Simulation summary

Compound, Symmetry, Case, Functional, Remark, Result
gas-phase dissociation Zr(vinyl)Cl3⁻ → ZrCl3⁻ + C2H3, -, -, ωB97M-V//ωB97X-D3(BJ), not checked against measurements; a ground state's spin is unsure, dissociation energy at 0 K 3.34 eV
Al5Mo, R-3c, "Al vacancy, site of multiplicity 18 and symmetry .2", RPBE + dilute-defect thermodynamics, the same calculation in r2SCAN missed its lab check on diffusion in compounds, Arrhenius formation energy at 300 °C at exact stoichiometry 0.78 eV; effective formation energy at 300 °C with 0.2 at.% excess Al 0.91 eV; effective formation energy at 300 °C with 0.2 at.% excess Mo 0.41 eV
bond scission of adsorbed BHCl2 that gives BHCl* and Cl* on iridium (111), -, -, harmonic transition-state theory on optB88-vdW//rev-vdW-DF2, the same calculation in rev-vdW-DF2 missed its lab check on barriers, lg(k_fwd/s⁻¹) at 200 °C 11.6; lg(k_fwd/s⁻¹) at 300 °C 11.9; lg(k_fwd/s⁻¹) at 400 °C 12.0; log10 of the reverse reaction rate per site in s⁻¹ at unit coverages and 300 °C 8.5; log10 of the reactive sticking probability at 300 °C 0.0
SiClCH3* → CH3* + SiCl* on Ni/Si-terminated NiSi(111), -, -, RPBE//rev-vdW-DF2, not checked against measurements, ΔE_rxn (species adsorbed separately) -0.69 eV
dimerized Si(100)-(2×1) surface saturated with one H atom per dimer atom, -, "reaction [C4H10O3P]* + Ru(tmm)(CO)3 → [C4H10O3P]Ru(tmm)(CO)2* + CO (Ru(tmm)(CO)3 = tricarbonyl(trimethylenemethane)ruthenium) at a full inhibitor layer of butylphosphonic acid (bound by BuPO3H2 + H* → PC4H10O3* + H2; 5.1 per nm²), less one molecule per cell,, 1.18 nm² cell, gas at 10 Pa", transition-state theory on r2SCAN+rVV10, "not checked against measurements; from a constrained structure, not a true saddle; with estimated vibrations", "Arrhenius activation energy of the reaction from the adsorbed state at 250 °C 2.33 eV; log10 of the prefactor of the reaction from the adsorbed state in s⁻¹ at 250 °C 14.4; log10 of the rate constant from the adsorbed state in s⁻¹ at 250 °C -8.1; decadic logarithm of the reverse reaction rate constant, k in s⁻¹, at 250 °C 9.9; log10 of the reactive uptake coefficient at 250 °C -20.7"
the gas-phase reaction MoCp(CO)2(NO) → MoCp(CO)2 + NO, -, -, rev-vdW-DF2//PBE0-D3(BJ), not checked against measurements; a ground state's spin is unsure, reaction enthalpy at 298 K 388.1 kJ/mol
Al(C2H5)2(CH3)(ads) → Al(C2H5)2(ads) + CH3(ads) on Al3Ti(110) with Al termination, -, -, rev-vdW-DF2, -, "Al–C distance in the transition state, breaking bond 2.60 Å; magnitude of the imaginary frequency at the transition state in the rigid-slab approximation 58 1/cm; net adsorbate charge at the transition state from Bader analysis -1.23 e; ZPE correction to the forward barrier 0.00 eV"
(101) surface of α-cristobalite SiO2 with a single-silanol density of 4.9 nm⁻², -, "etch step (*O)3Hf(OH) + HCl(g) → (*O)3HfCl + H2O(g) (HCl replacing OH; Hf in place of the reacting Si atom), 1.63 nm² cell", r2SCAN+rVV10, "not checked against measurements; a lower adsorbed state, with the proton already passed, may exist", adsorption energy E_ads before reaction (negative = exothermic) -0.52 eV
Cl-modified Cu(100) (adatom coverage 0.25 ML), -, -, DFT (PBEsol), the added element's arrangement is assumed, WF 4.8 eV
monoclinic HfO2, P21/c, "interstitial O next to interstitial O, charge +1, spin 1/2, about C1 symmetry, nucleus: O with 3 Hf at 2.05 to 2.11 Å and 1 O at 2.25 Å, 2.25 Å from the atom with the most spin", PBEsol on HSE06 geometries, -, "isotropic part of the ¹⁷O hyperfine tensor -18.8 MHz; axial component of the ¹⁷O hyperfine tensor, (A∥ − A_iso)/2 -20.5 MHz; ¹⁷O quadrupolar coupling constant CQ 1.18 MHz; local spin population from Voronoi analysis 0.127 electrons"
Zr2Si, I4/mcm, -, PBEsol + Boltzmann transport, the same calculation in r2SCAN missed its lab check, electron-phonon resistivity at 295 K along [100] 28.6 uOhm cm; phonon-limited electrical resistivity along c at 295 K 11.5 uOhm cm; direction-averaged phonon-limited resistivity at 295 K 19.2 uOhm cm
"amorphous SiOCN (hydrogen content 11 at.%, cell composition Si40O40N18C10H14)", -, "reaction Si-C + HF → Si-F + H-C of one molecule with one Si-C bond, at one 1.86 Å bond picked as typical, with the attacked Si bonded to 2 O, 1 N and 1 C, and the leaving C to 2 H and 2 Si at angles of 109°, 110° and 112° to the bond", r2SCAN on r2SCAN+rVV10 geometries, the same calculation in r2SCAN+rVV10 missed its lab check on reaction energies; the glass is a bond-switching model, "reaction energy ΔE referenced to the isolated molecule and the bare glass, negative if favorable -0.56 eV"
Cl substituting for one Ir atom at a depth of 3.5 Å in Si-terminated IrSi(011), -, "axes b < a < c, Cl relaxes off the site", rev-vdW-DF2, "this method missed its lab check on pure metals; a whole plane shifted sideways, so it may depend on the slab's size", ΔE for host + HCl(g) → host with Cl replacing one Ir + ½ H2(g) + Ir(s) 3.37 eV
MgO, -, "P_i defect, in the growth that favours it most, with chemical potentials relative to the elements of 0 eV for P", r2SCAN with HSE06 band edges, a lower state may be missing; an unsure finite-size correction; not checked against measurements, formation energy E_f of the defect with charge +5 for a Fermi level at the top of the valence band -3.24 eV; formation energy E_f of the defect with charge +4 for a Fermi level at the top of the valence band -1.23 eV; formation energy E_f of the defect with charge +3 for a Fermi level at the top of the valence band -0.81 eV; defect formation energy with EF halfway between the VBM and CBM 9.00 eV
a free-standing (112) film of 3 cation layers cut from tetragonal (P42/nmc) ZrO2, -, "indexed on a 3.6 × 3.6 × 5.2 Å cell, bare, held to its symmetry", one-shot HSE06 on r2SCAN+rVV10 orbitals and geometries, this method missed its lab check; keeps its phase only while its symmetry is held; the k-mesh can miss a band edge, average bulk-referenced IP of the two surfaces 7.21 eV
clean (110) facet of W, -, "reaction [C2H3O2]* + HfCp2Cl2 → Cl* + [C2H3O2]Hf(C5H5)2Cl* (HfCp2Cl2 = dichlorobis(cyclopentadienyl)hafnium) at a full inhibitor layer of acetic acid (bound by AcOH → C2H3O2* + ½ H2; 7.4 per nm²), 1.48 nm² cell", optB88-vdW//r2SCAN+rVV10, "not checked against measurements; from a constrained structure, not a true saddle", transition-state energy relative to the separated reactants 4.88 eV; transition-state energy relative to the adsorbed state 5.54 eV
ZrB2, P6/mmm, Cu_i defect, RPBE on r2SCAN geometries, not checked against measurements; may not be converged with the cell's size; it pushes an atom of B off its site, solution energy of Cu relative to bulk Cu 6.54 eV
Ru, P63/mmc, "under a constant hydrostatic pressure of 8 GPa, in tension along [2-1-10], other stresses relaxed, stress and strain counted from the hydrostatic state", DFT (PBEsol), -, true stress at 13.8% tensile strain 34.4 GPa; true stress at 15% tensile strain 32.5 GPa
C40 NbSi2, P6222, "(10-11) top surface, current along [-12-10], single crystal with fully diffuse surfaces", r2SCAN + a Boltzmann size-effect model, not checked against measurements; its bulk resistivity comes from a calculation that missed its lab check, thin-film resistivity at 295 K and 5 nm thickness 57.4 uOhm cm; thin-film resistivity at 295 K and 10 nm thickness 48.7 uOhm cm; thin-film resistivity at 295 K and 20 nm thickness 44.1 uOhm cm
the aqueous reaction H10N6Si4 (SMILES N1[SiH]2N[SiH]3N[SiH]1N[SiH](N2)N3) + H3PO4 → H13N6O4PSi4 (SMILES N[SiH]1N[SiH]2N[SiH](N1)N[SiH](OP(=O)(O)O)N2), -, "undissociated molecules at 1 mol/L in pure water, no explicit solvent", ωB97M-V/SMD//B3LYP-D4, checked against only a few measurements, reaction Gibbs energy ΔrG at 25 °C -131.1 kJ/mol; electronic reaction energy -189.8 kJ/mol
a-TiO2 with an OH site density of 4.1 sites/nm², -, "reaction O-H* + Ru(tmm)(CO)3 → O-Ru(CO)3(tmm·H)* (Ru(tmm)(CO)3 = tricarbonyl(trimethylenemethane)ruthenium) at a full inhibitor layer of acetylacetone (enol) (bound by Hacac + OH* → C5H7O2* + H2O; 2.0 per nm²), less one molecule per cell,, 1.46 nm² cell, gas at 10 Pa", transition-state theory on HSE06-D3(BJ)//r2SCAN+rVV10, "not checked against measurements; one patch of a glass that a learned potential made; the product can fall back, so it assumes a further step that takes 1 s; with estimated vibrations", "log10 of the site-normalised net rate (s⁻¹) at 150 °C, parallel reactions not considered -8.2; log10 of the site-normalised net rate (s⁻¹) at 250 °C, parallel reactions not considered -9.3; log10 of the site-normalised net rate (s⁻¹) at 350 °C, parallel reactions not considered -10.0"
amorphous InGaZnO4, -, "O atom (bonded to 1 In and 3 Zn at 1.87 to 2.18 Å), defect-free, quenched sample 4", LAK on r2SCAN geometries, "such values missed their lab check; a learned potential made the glass; the sign means little, as η is near 1", C_Q(¹⁷O) -2.24 MHz
amorphous In-Ga-Zn-O (In:Ga:Zn = 2:1:1), -, "O atom (neighbours Ga at 1.83 Å (which has 4 O), Zn at 2.01 Å (4 O), In at 2.16 Å (6 O), In at 2.51 Å (6 O); 3.5 Å from the defect) at an O vacancy holding one H (charge -1; as H on metal; the missing O was bonded to 3 In and 1 Zn; nearest metals In at 2.0 Å, In at 2.1 Å, Zn at 2.3 Å, In at 2.5 Å and Zn at 3.3 Å)", HSE06 on r2SCAN geometries, "such values missed their lab check; a learned potential made the glass; it may ionize in a larger cell; metals trap two of the electrons, and in HSE06 such forms are almost never as stable as charge +1; includes a lasting rearrangement of the glass; the sign means little, as η is near 1", C_Q(¹⁷O) -3.85 MHz; quadrupolar asymmetry 0.90
amorphous In-Ga mixed oxide with a molar In-to-Ga ratio of 1:1, -, "In atom (bonded to 6 O at 2.08 to 2.58 Å), defect-free, quenched sample 2", r2SCAN meta-GGA, "such values missed their lab check, which had only other elements; a learned potential made the glass", indium-115 quadrupolar coupling C_Q 310 MHz; quadrupolar asymmetry 0.34
BN, F-43m, "As_i defect, charge -1, no free-carrier scattering, 1e20 defects/cm³, 300 K, relaxation-time approximation", r2SCAN + T-matrix and Boltzmann transport, this method missed its lab check on dopants that give free carriers; the defect's scattering is probably a little low, ν at 50% cumulative κL 5.3 THz; phonon mean free path at 50% cumulative thermal conductivity 300 nm
HfF4(100) + 1 HfF4 unit, -, "reaction Hf(NH3)2* + 4 F* → HfF4(NH3)2(g) at the added Hf atom (originally bonded to 6 F), 1.52 nm² cell", ωB97M-V//r2SCAN+rVV10, not checked against measurements, desorption energy of the etching product 3.44 eV
a free-standing (100) film of 6 cation layers cut from β (C2/m) Ga2O3, -, "indexed on a 12.2 × 3.0 × 5.8 Å cell, 2×1 cell, with 2 × (O replaced by NH) on each face per 35 Å² cell", one-shot HSE06 on r2SCAN+rVV10 orbitals and geometries, this method missed its lab check; sensitive to the arrangement of H; the k-mesh can miss a band edge, average bulk-referenced IP of the two surfaces 6.67 eV
bare (001) face of TiSi2 in the C54 structure (Strukturbericht notation), -, "reaction MoCp2H2 → MoH2(C5H5)* + C5H5* (MoCp2H2 = bis(cyclopentadienyl)dihydridomolybdenum), 1.57 nm² cell", r2SCAN+rVV10, not checked against measurements; other bonds change too; the slab has a lower form, "ΔE, separated reactants → adsorbed products -3.71 eV"
GaAs (F-43m) with Be on 3.7% of the Ga sites (8.1×10²⁰ cm⁻³), -, "periodic array of neutral dopants, at the undoped r2SCAN lattice, no spin-orbit coupling", HSE06 on r2SCAN geometries, not checked against measurements, EV − EF (undoped host with the same number of holes in jellium) 0.264 eV
yttrium atom replacing sulfur in a free-standing 2H-MoS2 monolayer, -, -, rev-vdW-DF2, -, stable defect charge q (EF = midgap) 0.00 e
Si–O bond cleavage in Si(OH)F2-OSiH3 (SiO2 cluster model) by HF with HCl in aqueous solution, -, "3 further explicit waters, etchant at 1 mol/L, its parts already together, associative path", ωB97M-V/SMD//B3LYP-D4, this method missed its lab check, maximum Gibbs energy rise from the reactants or any minimum to a later transition state at 25 °C 45.3 kJ/mol; log10 of the pseudo-first-order Eyring rate constant per bond in s⁻¹ at 25 °C and 1 mol/L preassociated etchant 4.9
"adsorbate-free Ru(0001) against model SiOCH (methylated a-SiO2, 2.8 Si-bound CH3 and 1.4 OH per square nanometre)", -, "initial uptake of RuO4 after the inhibitor acetic acid (100 Pa; a layer with a one-molecule gap in each cell wherever it stays, which leaves SiOCH with none), precursor at 10 Pa", transition-state theory on r2SCAN+rVV10 (no better than guessing on published processes), "this method missed its lab check on sticking probabilities; first steps on ideal surfaces, not a film's selectivity; one patch of a glass that a learned potential made; the slab may have a lower form; this approach missed its lab check on selectivity; uptake on Ru(0001) is rough; uptake on SiOCH may be too low", log10 of the ratio of the uptake rate on Ru(0001) to that on SiOCH at 150 °C 13.2; log10 of the ratio of the uptake rate on Ru(0001) to that on SiOCH at 250 °C 11.5; log10 of the ratio of the uptake rate on Ru(0001) to that on SiOCH at 350 °C 10.2